The (001) surface plane of monoclinic Ag4Cu (C2/c, No. 15) (4.6 Å film) was studied in r2SCAN, where its surface energy equals 0.95 J/m2.
Within r2SCAN, cubic Nb3Se (Pm-3n, No. 223) is found to have an energy of formation of -0.23 eV/atom.
trigonal NbTi2C3 (P-3m1, No. 164) was studied in HSE06, where its density of states within about 0.4 eV of the Fermi level equals 0.210 states/eV per atom.
Within r2SCAN, a slab cut parallel to the (110) plane of Y2RuCo (about 7 Å thick, with Pt for the outermost Co) is found to have a net moment of 0.20 μB/atom.
Within r2SCAN, Rb on the K site in perovskite KVF<sub>3</sub> (#221) (1 in every 8 substituted) (remark: not the ground state) is found to have a net spin moment of the cell of 24 μB and a largest spin moment on one atom of 2.416 μB.
The (100) surface of PtNi8 (I4/mmm) (11.2 Å film) was studied in HSE06 (remark: doubtful: the cells may be in different spin or electronic states, so their differences needn't come from the stated change), where its net moment equals 0.82 μB/atom.
The (110) surface plane of tetragonal Ba2MgAu (P4/mmm, No. 123) (8.5 Å film) was studied in HSE06, where its calculated band gap equals 0.00 eV.
Within LDA, the (001) surface of Ti2ZnO (Cmcm) (4.1 Å film) is found to have a work function of 3.76 eV.
The (11-20) surface plane of trigonal HfNi2As2 (P-3m1, No. 164) (3.9 Å film) was studied in LDA (remark: doubtful: it includes the strain energy of another functional's geometry), where its surface energy equals 1.41 J/m2.
The (100) surface plane of tetragonal SrPt2GaAl (I-4m2, No. 119) (6.3 Å film) was studied in PBEsol, where its density of states within about 0.2 eV of the Fermi level equals 0.464 states/eV per atom.
Within r2SCAN+SOC, the (10-10) surface plane of trigonal Pt2Ag (P-3m1, No. 164) (11.9 Å film) is found to have a work function of 5.12 eV.
A slab cut parallel to the (0001) plane of VSn2 (about 7 Å thick) was studied in WC, where its work function equals 4.12 eV.